{"compound": "ordered Ge₀.₅Si₀.₅O₂(110) surface", "space_group": "I4₁md", "system": "8.7 Å film", "method": "DFT (PBE)", "avg. NN distance rNN [angstrom]": 1.778, "extent of the slab's atomic coordinates along the surface normal [angstrom]": 8.452, "smallest interatomic separation [angstrom]": 1.714}
{"compound": "Ag₃Au", "system": "(111) film, about 7 Å thick, with Cd for the outermost Ag", "method": "DFT (PBE)", "avg. NN distance rNN [angstrom]": 2.927, "geometric thickness (center to center of the outermost atoms) [angstrom]": 5.275, "distance from a substituent to the closest unsubstituted atom of the slab [angstrom]": 2.935}
{"compound": "Ge₂HfSi₂Ti(110) surface", "space_group": "F222", "system": "8.6 Å film", "method": "DFT (PBEsol)", "avg. NN distance rNN [angstrom]": 2.552, "extent of the slab's atomic coordinates along the surface normal [angstrom]": 7.839, "smallest interatomic separation [angstrom]": 2.433}
{"compound": "PbS₃Sn₂(10-10) surface", "space_group": "P-3m1", "system": "10.8 Å film", "method": "DFT (PBE)", "avg. NN distance rNN [angstrom]": 2.698, "extent of the slab's atomic coordinates along the surface normal [angstrom]": 9.550, "smallest interatomic separation [angstrom]": 2.569}
{"compound": "N₂NbV(11-20) surface", "space_group": "P3m1", "system": "6.2 Å film", "method": "DFT (PBE)", "avg. NN distance rNN [angstrom]": 1.896, "extent of the slab's atomic coordinates along the surface normal [angstrom]": 4.897, "smallest interatomic separation [angstrom]": 1.793}
{"compound": "LaAc3", "system": "(111) film, about 9 Å thick, with Y for the outermost Ac", "method": "DFT (PBEsol)", "avg. NN distance rNN [angstrom]": 3.546, "geometric thickness (center to center of the outermost atoms) [angstrom]": 5.779, "distance from a substituent to the closest unsubstituted atom of the slab [angstrom]": 3.507}
{"compound": "Ge₄NbTi(110) surface", "space_group": "F222", "system": "4.3 Å film", "method": "DFT (PBEsol)", "avg. NN distance rNN [angstrom]": 2.590, "extent of the slab's atomic coordinates along the surface normal [angstrom]": 3.714, "smallest interatomic separation [angstrom]": 2.550}
{"compound": "alpha-sodium aluminate(11-20) surface", "system": "8.6 Å film", "method": "DFT (PBEsol)", "avg. NN distance rNN [angstrom]": 1.964, "extent of the slab's atomic coordinates along the surface normal [angstrom]": 7.895, "smallest interatomic separation [angstrom]": 1.765}
{"compound": "CdSbSe₃", "space_group": "C2/m", "system": "sheet, 2 layers", "method": "PBE+D3(BJ)", "remark": "doubtful: the cells may differ in a second way, such as a distortion that only some of them made, so their differences needn't come from the stated change", "avg. NN distance rNN [angstrom]": 2.582, "geometric thickness (center to center of the outermost atoms) [angstrom]": 10.52, "mean layer spacing [angstrom]": 6.643}
{"compound": "O₄RuTi(010) surface", "space_group": "Cmmm", "system": "9.9 Å film", "method": "DFT (r2SCAN)", "avg. NN distance rNN [angstrom]": 1.910, "extent of the slab's atomic coordinates along the surface normal [angstrom]": 9.129, "smallest interatomic separation [angstrom]": 1.803}
{"compound": "Ag₃Ge(11-20) surface", "space_group": "P-6m2", "system": "5.7 Å film", "method": "DFT (LDA)", "avg. NN distance rNN [angstrom]": 2.686, "extent of the slab's atomic coordinates along the surface normal [angstrom]": 4.037, "smallest interatomic separation [angstrom]": 2.647}
{"compound": "C₃Si₂Sn(100) surface", "space_group": "Imm2", "system": "9.7 Å film", "method": "DFT (PBE)", "avg. NN distance rNN [angstrom]": 1.897, "extent of the slab's atomic coordinates along the surface normal [angstrom]": 8.268, "smallest interatomic separation [angstrom]": 1.783}
{"compound": "Hf2SSe3", "space_group": "Pm", "system": "sheet, 2 layers", "method": "r²SCAN+D3(BJ)", "avg. NN distance rNN [angstrom]": 2.599, "geometric thickness (center to center of the outermost atoms) [angstrom]": 9.321, "mean layer spacing [angstrom]": 6.169}
{"compound": "Ga₅InS₂Se₄", "space_group": "Cm", "system": "sheet, 2 layers", "method": "PBE+D3(BJ)", "avg. NN distance rNN [angstrom]": 2.432, "geometric thickness (center to center of the outermost atoms) [angstrom]": 13.04, "mean layer spacing [angstrom]": 7.968}
{"compound": "AsCs₂PZr(100) surface", "space_group": "Immm", "system": "10.4 Å film", "method": "DFT (PBE)", "avg. NN distance rNN [angstrom]": 2.920, "extent of the slab's atomic coordinates along the surface normal [angstrom]": 9.117, "smallest interatomic separation [angstrom]": 2.398}
{"compound": "BiNbO₈Si₂(100) surface", "space_group": "I-4m2", "system": "10.3 Å film", "method": "DFT (PBE)", "avg. NN distance rNN [angstrom]": 1.735, "extent of the slab's atomic coordinates along the surface normal [angstrom]": 9.209, "smallest interatomic separation [angstrom]": 1.605}
{"compound": "ordered Mg₀.₅Hg₀.₅Te(11-20) surface", "space_group": "R3m", "system": "4.6 Å film", "method": "DFT (r2SCAN)", "avg. NN distance rNN [angstrom]": 2.738, "extent of the slab's atomic coordinates along the surface normal [angstrom]": 2.888, "smallest interatomic separation [angstrom]": 2.721}
{"compound": "AgLi₂Sn₂(001) surface", "space_group": "I4₁/amd", "system": "19.8 Å film", "method": "DFT (PBEsol)", "avg. NN distance rNN [angstrom]": 2.722, "extent of the slab's atomic coordinates along the surface normal [angstrom]": 17.99, "smallest interatomic separation [angstrom]": 2.676}
{"compound": "ordered Zr₀.₅Ti₀.₅Te₂", "system": "sheet", "method": "DFT (PBE)", "avg. NN distance rNN [angstrom]": 2.822, "geometric thickness (center to center of the outermost atoms) [angstrom]": 3.595, "lattice parameter a [angstrom]": 3.857, "unit-cell edge length b [angstrom]": 6.732, "mean nearest-neighbour (NN) distance of tellurium for a coordination number of 3 [angstrom]": 2.851}
{"compound": "FePTe₃", "space_group": "C2/m", "system": "sheet, 2 layers", "method": "rev-vdW-DF2", "remark": "doubtful", "avg. NN distance rNN [angstrom]": 2.477, "geometric thickness (center to center of the outermost atoms) [angstrom]": 9.272, "mean layer spacing [angstrom]": 6.233}
{"compound": "MoSTe", "space_group": "Cm", "system": "sheet, 2 layers", "method": "rVV10", "avg. NN distance rNN [angstrom]": 2.536, "geometric thickness (center to center of the outermost atoms) [angstrom]": 10.75, "mean layer spacing [angstrom]": 6.884}
{"compound": "MoO₆TiZn(010) surface", "space_group": "Cm", "system": "7.3 Å film", "method": "DFT (LDA)", "avg. NN distance rNN [angstrom]": 1.800, "extent of the slab's atomic coordinates along the surface normal [angstrom]": 5.989, "smallest interatomic separation [angstrom]": 1.693}
{"compound": "GeIrNb(001) surface", "space_group": "Pnma", "system": "11.2 Å film", "method": "DFT (PBE)", "avg. NN distance rNN [angstrom]": 2.554, "extent of the slab's atomic coordinates along the surface normal [angstrom]": 9.884, "smallest interatomic separation [angstrom]": 2.441}
{"compound": "ordered InSe₀.₇₅S₀.₂₅", "space_group": "Cm", "system": "sheet, 2 layers", "method": "r²SCAN+D3(BJ)", "avg. NN distance rNN [angstrom]": 2.599, "geometric thickness (center to center of the outermost atoms) [angstrom]": 13.78, "mean layer spacing [angstrom]": 8.406}